Simulation summary

ordered InBr0.25Cl0.75 [Cm] | PBE | effective mass of electrons 0.29 m_e
CsSnI2Br perovskite [P4/mmm] | r²SCAN | effective mass of electrons 0.09 m_e
ordered InSe0.5S0.5 [Pmn21] | BLYP+D3 | effective mass of electrons 0.33 m_e
Li3AgH4F8 [R-3m] | vdW-DF2 | effective mass of electrons 0.68 m_e
lanthanum chromium tungsten oxide La4CrWO12 [Amm2] | r²SCAN (remark: doubtful) | effective mass of electrons 2.67 m_e
ordered SnS1.5Se0.5 [Cm], isolated sheet, 2 ML | PBEsol+D3(BJ) (remark: doubtful) | effective mass of electrons 0.37 m_e
MgZn4SSe4 [R3m] | PBEsol | effective mass of electrons 0.12 m_e
K4IrO4 [I4/m] | r2SCAN+D3(BJ)-ATM | effective mass of electrons 4.40 m_e